DFT results

H₂OF₃ [P2]
functional: BSE on r2SCAN
linear dichroism of the O K edge: 10.608 Mb
depth of the O K edge's first peak under the conduction band by the Bethe-Salpeter equation: 8.0 eV

(NO₂F)(ClF₅) [Cm]
functional: BSE on r2SCAN
linear dichroism of the O K edge: 10.722 Mb
depth of the O K edge's first peak under the conduction band by the Bethe-Salpeter equation: 5.6 eV

H₂SeO₄ [P4̄]
functional: BSE on r2SCAN
linear dichroism of the O K edge: 0.926 Mb
depth of the O K edge's first peak under the conduction band by the Bethe-Salpeter equation: 3.7 eV

scheelite-type NaIO₄ [I4₁/a]
functional: BSE on r2SCAN
linear dichroism of the O K edge: 0.973 Mb
depth of the O K edge's first peak under the conduction band by the Bethe-Salpeter equation: 2.9 eV